Calculated properties

| Formula | Symmetry | Functional | Plasma frequency ωp [eV] | Root mean square (RMS) electron velocity on the Fermi surface [×10⁵ m/s] | ρλ [×10⁻¹⁶ Ω m²] | Lowest plasma frequency ωp [eV] | Maximum plasma energy ħω_p [eV] | Electrical resistivity times electron mean free path (ρ·λ) for transport along the best axis [×10⁻¹⁶ Ω m²] |
|---|---|---|---|---|---|---|---|---|
| Y2PtAuGa4 | Amm2 | DFT (r2SCAN) | 3.52 | 6.09 | 26.0 | 2.76 | 4.06 | 18.9 |